compound, symmetry, system, functional, result
Nb2Mg3O8, "Cmce, No. 64", H interstitial, r2SCAN with HSE06 band edges, unpaired electrons (charge +1) 0.00; unpaired electrons (charge 0) 1; unpaired electrons (charge -1) 0.00
ordered Ge0.1875Si0.8125, "P1, No. 1", "N dopant on a Ge site, under growth conditions most conducive to the defect, on the 1a site at (0, 0, 0)", r2SCAN with HSE06 band edges, formation energy with Fermi level at valence band top (charge +1) 3.37 eV; formation energy with Fermi level at valence band top (charge 0) 3.45 eV; formation energy with Fermi level at valence band top (charge -1) 4.29 eV
Mg2HgTe3, Cc, "Ni on Mg's site, site 4a at 0 0.08 0", r2SCAN+rVV10 with HSE06 band edges, emission width at 300 K (hole capture at charge -1) 0.24 eV
Ti5KSe8, "C2/m, No. 12", "(40-1) facet, terminated by a half-occupied layer of Se, with Se and Se beneath", r2SCAN, work function 4.5 eV